Computed values

Task: estimate the binary-encounter-Bethe (BEB) theory on G0W0 levels//ωB97X-D3(BJ) result for gaseous ScCl3(CO) (name: carbonyltrichloroscandium) (remark: not checked against measurements).
Answer: total electron impact ionisation cross-section at 12 eV 0.0619 Å², total electron impact ionisation cross-section at 15 eV 2.41 Å², total electron impact ionisation cross-section at 20 eV 6.21 Å², total electron impact ionisation cross-section at 30 eV 11.4 Å², total electron impact ionisation cross-section at 50 eV 15.5 Å² and total electron impact ionisation cross-section at 70 eV 16.3 Å²

Task: estimate the HISS result for Mg on Si's site next to interstitial F in 4H-SiC (space group P63mc) (on the quasi-cubic site of Si, net spin 2 μB at charge +1 and 1 μB at charge 0) (remark: the spin is unsure).
Answer: ΔQ in the one-dimensional configuration coordinate diagram (+1/0) 2.17 amu^½ Å and maximum ionic displacement between the +1 and 0 charge states 0.43 angstrom

Task: estimate the DFT-r2SCAN result for W_Zr in ordered Hf0.5Zr0.5O2 (space group P-1) (alloy with ordered site occupancies) (remark: this charge state isn't settled).
Answer: net atomic charge of W from Bader analysis, defect charge state -3 1.38 e and net atomic charge of W from Bader analysis, defect charge state -4 1.15 e

Task: estimate the DFT-r2SCAN result for an H atom (of a hydroxyl; nearest O at 0.965 and 2.15 Å; its O has In at 2.20 Å (which has 5 O), In at 2.21 Å (6 O), Zn at 2.38 Å (5 O)) at interstitial H (charge -1; as a hydroxyl; nearest metals Zn at 2.6 Å, Zn at 2.6 Å, In at 2.6 Å, In at 2.6 Å and Ga at 2.7 Å) in amorphous In-Ga-Zn oxide (In:Ga:Zn = 5:1:3) (remark: such values missed their lab check, which had only other elements; a learned potential made the glass; metals trap two of the electrons, and in HSE06 such forms are almost never as stable as charge +1; includes a lasting rearrangement of the glass).
Answer: ²H QCC (C_Q) 0.299 MHz and asymmetry ηQ of the quadrupole coupling tensor 0.02

Q: What does DFT-r2SCAN give for an In atom (bonded to 6 O; 3.77 Å from the defect) at interstitial H (charge -1; as H on metal; nearest metals Zn at 1.7 Å, Zn at 1.7 Å, Zn at 1.7 Å, Zn at 3.3 Å and Zn at 3.4 Å) in amorphous oxide of In and Zn in the atomic ratio 1:5 (remark: not checked against measurements; a learned potential made the glass; usually not the lowest form at this charge; without the cell's charged background, about 0.2 eV higher per unit of positive charge; with the core hole its sign may differ)?
A: The initial-state contribution to the In 1s binding energy shift from the average over In atoms in the defect-free film is -0.15 eV and the initial-state ΔBE(In 1s) vs. the same atom without the defect is -0.21 eV.

Q: What does RPBE ΔSCF on r2SCAN+rVV10 geometries give for a B atom (bonded to 3 F, and to N of the surface) of intact adsorbed BF3 on bare cubic TaN(100), distorted (coverage 0.65 per nm²) (remark: not checked against measurements; the thin slab distorts; the surface is metastable, as it has a lower form; the slab is probably too thin, so it may be 0.4 eV off)?
A: The EB(B 1s) + Φ(adsorbate-free surface) − EB(B 1s of B bonded to 3 F in gas-phase BF3) is -5.18 eV.

Task: estimate the DFT-r2SCAN result for wurtzite Al0.67Sc0.33N with Zn on 2.08% of the cation sites and Ti on 2.08% of the cation sites (stress-free, one quasi-random Al30Sc16TiZnN48 cell, uniform polarization reversal through the layered hexagonal structure) (remark: the same calculation in r2SCAN+rVV10 missed its lab check; real films switch at far lower fields).
Answer: forward-switching intrinsic Ec, from the steepest gradient of the energy–polarization path 12.2 MV/cm and homogeneous-switching coercive field from the path's steepest slope, backward 11.4 MV/cm

Task: estimate the HSE06 on r2SCAN geometries result for a Zn atom (bonded to 4 O; to 5 O without the defect; 2.35 Å from the defect) at an O vacancy with one H 4.3 Å away (charge -1; as H on metal; the missing O was bonded to 2 In and 2 Zn; the metals nearest to the vacant site are In at 1.7 Å, Zn at 1.9 Å, Zn at 2.0 Å, Zn at 2.6 Å and Zn at 3.3 Å) in amorphous InGaZnO_x (In/Ga/Zn molar ratio 1/1/2) (remark: such values missed their lab check; a learned potential made the glass; it may ionize in a larger cell; metals trap two of the electrons, and in HSE06 such forms are almost never as stable as charge +1; includes a lasting rearrangement of the glass).
Answer: QCC C_Q for Zn-67 31.1 MHz

Q: What does r2SCAN+rVV10 give for the reaction O-AlMeCl* + N2O → O-AlCl(OMe)* + N2 (oxidant's insertion; following O-H* + AlMe2Cl → O-AlMeCl* + CH4; the grafted Al is bonded to one O and two OH of the surface) on hydroxylated α-Al2O3(0001), with 15.3 bridging OH per nm² (1.37 nm² cell)?
A: The change in outward dipole moment per cell from the pre-reaction to the post-reaction surface (any gaseous product removed) is 0.15 e Å.

Q: What does r2SCAN+rVV10 give for a single Ti adatom on Ag(110) (remark: this method missed its lab check on metal adatoms; one such structure, met by chance)?
A: The E_ads relative to the isolated atom, incorporated or surface-restructured configuration is -3.555 eV.

Task: estimate the rev-vdW-DF2//r2SCAN+rVV10 result for HCOOH on fluorinated r-TiO2(110) with terminal and bridging F densities of 5.2 and 5.2 nm⁻² (molecular adsorbate, areal density 0.87 nm⁻²) (remark: not checked against measurements; depends on the slab's thickness; the surface is metastable, as it has a lower form).
Answer: adsorption energy (negative if bound) -0.26 eV

Task: estimate the PBE0-D3(BJ)/SMD//B3LYP-D4 result for the aqueous-phase H2O2/NH3 oxidation of the Si–Si bond in a Si(SiH3)2F-SiH3 cluster representing silicon (microsolvated by 3 additional waters, 1 M etchant with its components preassociated, oxidation via a stepwise route) (remark: this method missed its lab check; the change with temperature is unreliable).
Answer: base-10 logarithm of the per-bond Eyring rate in s⁻¹ at 80 °C and a pre-associated etchant concentration of 1 mol L⁻¹ 7.1

Q: What does r2SCAN + one-dimensional multiphonon theory with HSE06 coupling give for the (N_O + Zn_Ga) complex in monoclinic InGaZnO4 (space group P2/m) (ordered cation arrangement, at the O site with 2 Ga and 2 Zn nearest neighbours, mean distance 1.99 Å, net magnetization 2 μB in charge state 0 and 1 μB in charge state -1, metastable structure in charge state -1) (remark: one charge is never the lowest (negative U); the pair isn't bound at some charges; from an extrapolated curve; other routes probably dominate; near or past the s-wave limit, so it only shows fast capture; such values missed their lab check badly, and real capture can be far faster)?
A: The direct nonradiative multiphonon hole capture cross section at T = 300 K, initial charge state -1 is 1e-13 cm².

Task: estimate the r2SCAN molecular dynamics result for one impact of a neutral 35 eV Ar atom on Mo(110)-(2×1)-O, 0.5 ML O in threefold hollow sites (incident along the normal, on a line that passes 0.97 Å from Mo 0.1 Å below the top and 1.70 Å from Mo at the top, slab at 0 K, depths below the host's highest atom, negative above it) (remark: one trajectory, not a mean).
Answer: increase in potential energy at t = 29.4 fs 18.14 eV, increase in potential energy at t = 41.7 fs 10.61 eV, increase in potential energy at t = 53.3 fs 13.98 eV, increase in potential energy at t = 64.6 fs 15.61 eV, increase in potential energy at t = 85.3 fs 15.69 eV and increase in potential energy at t = 95.6 fs 17.93 eV

Task: estimate the rev-vdW-DF2 result for an ordered monolayer of the alkyne C10H18 (R-C≡CH → RCC* + ½ H2, R = octyl) on clean aluminum (111) surface (remark: not checked against measurements; a thicker slab binds a little more weakly; a small difference, which magnifies errors).
Answer: ΔE per added molecule (3.63 → 4.15 molecules/nm², ΔE < 0 favorable) -1.1 eV and ΔE per added molecule (4.15 → 4.84 molecules/nm², ΔE < 0 favorable) -0.9 eV

Q: What does PBEsol on HSE06 geometries give for Ga_P in zinc-blende GaP (space group F-43m) (spin-3/2 center with charge +1 and near-Td symmetry) (remark: the ground state is unsure)?
A: The total net spin on gallium atoms is 1.84 electrons and the total net spin on phosphorus atoms is 1.16 electrons.